Simulation summary

monoclinic TaAsP [C2/m], (100) surface plane, t_film = 4.0 Å; PBE; work function φ 5.3 eV
tetragonal Mo2Ag2Cu [I4mm], neutral silver-on-copper antisite (Ag_Cu), 25 atoms per supercell; PBE; mean outward displacement of first-shell atoms from the defect site 0.057 angstrom; max. displacement of host atoms 0.070 angstrom
orthorhombic WMo2 [Fmmm], (001) surface plane, t_film = 13.3 Å; PBEsol; work function φ 4.7 eV
β-FeB [Pnma], neutral B interstitial, 32-atom cell, Fe-rich; PBE; formation energy 3.4 eV
tetragonal RhCuAl2 [P4/mmm], (110) surface plane, t_film = 4.2 Å; PBEsol; avg. NN distance r_NN 2.551 angstrom; separation of the film's two opposite outermost atomic planes 2.120 angstrom; closest atom–atom distance 2.539 angstrom
Na2CuAgCo4O8 [P-1]; PBE (remark: doubtful: it includes the strain energy of another functional's geometry); ΔH_f -0.9 eV per atom
orthorhombic PtSi [Pnma], (001) surface, 8.9 Å film; rev-vdW-DF2; N(E) within ~0.2 eV of E_F 0.385 states/eV per atom
hexagonal CoNi3 [P63/mmc], (0001) surface plane, t_film = 8.0 Å; LDA; work function φ 5.3 eV